DFT results

Task: estimate the Stillinger-Weber (force field) result for ordered Cd0.4Hg0.6Se0.6Te0.4 (space group R3m).
Answer: incompressibility 47 GPa

Task: estimate the PBE+U result for Cs2Li3CoO4 (space group Ibam).
Answer: maximum local spin moment 2.930 μ_B

Task: estimate the PBEsol result for Cd5S2Se2Te (space group R-3m).
Answer: volume per atom 22.2 Å³ per atom

Task: estimate the PBEsol result for Pb2NbTiO6 (space group R3m).
Answer: electronic density of states near the Fermi level (within about 0.2 eV) 0.264 states/eV per atom